{"compound": "aqueous equilibrium [Sc(NH3)(H2O)7]³⁺ ⇌ [Sc(NH3)(OH)(H2O)4]²⁺ + 2 H2O + H⁺", "method": "LC-ωPBE-D3(BJ)/SMD//B3LYP-D4 with no outer waters and a literature proton hydration energy", "remark": "the same calculation in ωB97M-V/SMD missed its lab check; the method's mean absolute error on like measurements is 4.1 log units", "pKa at 25 °C": -3.6}